DFT results

At the EAM (force field) level, TiPt2Al in No. 123 (remark: doubtful: it relaxed to a cell whose proportions differ from the given one's by over 8%) shows a volume per atom of 15.6 Å3/atom. According to r2SCAN+SOC, Hf6CN2 in No. 162 (biaxially strained by -1% in the (10-10) plane) has a volume per atom of 15.5 Å3/atom. According to DFT (PBEsol), FeMn in No. 221 has a volume per atom of 10.8 Å3/atom. According to SevenNet-l3i5 (machine-learned potential), TaFeNi2 in P4/mmm has a volume per atom of 12.5 Å3/atom. At the r2SCAN meta-GGA level, FeCoPd5 in No. 160 shows a volume per atom of 14.2 Å3/atom. At the DFT (PBEsol) level, Y2CoNi3Si4 in No. 115 (biaxially strained by +0.5% in the (100) plane) shows a volume per atom of 14.4 Å3/atom. At the DFT (PBEsol) level, Ta3FeCo7Sn in No. 160 (at 6 GPa) shows a volume per atom of 12.1 Å3/atom. At the r2SCANh level, LiNbRuPb in F-43m shows a volume per atom of 16.1 Å3/atom. At the LAK level, Li2AgF3 in No. 164 (remark: doubtful: the cell isn't fully relaxed) shows a volume per atom of 10.1 Å3/atom. At the optB86b-vdW level, Cu3IrCd8 in No. 221 shows a volume per atom of 20.6 Å3/atom. According to MACE-MPA-0 (machine-learned potential), CoPd3Sn4 in No. 164 has a volume per atom of 19.8 Å3/atom. According to MACE-MPA-0 (machine-learned potential), BaCa2MgSnSiO8 in No. 143 has a volume per atom of 14.0 Å3/atom.